Simulation summary

Compound, Symmetry, Case, Functional, Remark, Result
cubic ordered In0.75Al0.25As, P-43m, "germanium substituting for indium (GeIn), atomically ordered alloy, growth limit most favourable to defect formation, germanium and indium chemical potentials of 0 and -0.61 eV, respectively, measured from the elements", r2SCAN+rVV10 with HSE06 band edges, not checked against measurements, formation energy with Fermi level at valence band top (charge +1) -0.34 eV; formation energy with Fermi level in mid gap 0.18 eV
triclinic ordered GeSe0.75S0.25, P-1, "fluorine substituting for sulfur (FS), atomically ordered alloy, growth limit most favourable to defect formation, fluorine and sulfur chemical potentials of -3.34 and -0.6 eV, respectively, measured from the elements", r2SCAN+rVV10 with HSE06 band edges, not checked against measurements, formation energy with Fermi level at valence band top (charge +1) 0.68 eV; formation energy with Fermi level at valence band top (charge 0) 1.83 eV; formation energy with Fermi level at valence band top (charge -1) 2.54 eV; formation energy with Fermi level in mid gap 1.41 eV